Calculations on orthorhombic Zn3RhNi [Cmcm] with DFT (r2SCAN) yield a mean Bader charge on nickel atoms of -0.15 e, a mean Bader charge on rhodium atoms of -0.68 e and a mean Bader charge on zinc atoms of 0.28 e.
Calculations on ScZrIr2Ga4 [Amm2] with DFT (r2SCAN) yield a ρλ along the worst axis of 24.5 ×10⁻¹⁶ Ω m².
Calculations on Mg14MnVO16 [P4/mmm] with r2SCAN+U yield a n(Mn 3d) per atom summed over filled states of 5.2, a normalized first moment of the occupied Mn 3d projected density of states about the VBM of -3.57 eV, a n(V 3d) per atom summed over filled states of 3.6, a normalized first moment of the occupied V 3d projected density of states about the VBM of -1.08 eV, a n(O 2p) per atom summed over filled states of 5.5 and a normalized first moment of the occupied O 2p projected density of states about the VBM of -4.97 eV.
Calculations on trigonal ThPo2 [P-3m1] with r2SCAN+rVV10 yield a hole effective mass mh* in the (001) plane of 2.0 m_0 and a c-axis hole mass mh,c of 0.39 m_0.
Calculations on CsRbSiS3 [C2/m] with r2SCAN+rVV10 shifted to the HSE06 gap yield a lowest photon energy with direct absorption coefficient α_dir ≥ 1 μm⁻¹ of 4.44 eV, a calculated absorption onset energy minus bandgap of 0.45 eV, a lowest photon energy with direct absorption coefficient α_dir ≥ 10 μm⁻¹ of 4.94 eV, an optical absorption coefficient for vertical transitions at a wavelength of 589 nm of 0.00 per μm and an ideal solar cell efficiency for a 0.5 μm thick absorber with direct absorption only of 0.0 %.
With r2SCAN+rVV10 shifted to the HSE06 gap, we obtain for rhombohedral PuBaBr6 [R-3] a calculated absorption onset energy minus bandgap of 0.01 eV, a lowest photon energy with direct absorption coefficient α_dir ≥ 10 μm⁻¹ of 2.67 eV, an optical absorption coefficient for vertical transitions at a wavelength of 589 nm of 0.00 per μm and an ideal solar cell efficiency for a 0.5 μm thick absorber with direct absorption only of 19.0 %.
Calculations on orthorhombic PtRhNiMn [Pmmm] with DFT (r2SCAN) yield a N_3d(EF) of Mn in states/(eV·Mn atom) of 0.34, a N_3d(EF) of Ni in states/(eV·Ni atom) of 0.87, a N_4d(EF) of Rh in states/(eV·Rh atom) of 0.76 and a N_5d(EF) of Pt in states/(eV·Pt atom) of 0.36.
With DFT (r2SCAN), we obtain for Na3Mn2ThSe6 [C2/m] a magnitude of the Mn spin magnetic moment with spin-orbit coupling of 4.26 μB and a total spin magnetic moment with spin-orbit coupling of 9.00 μB per formula unit.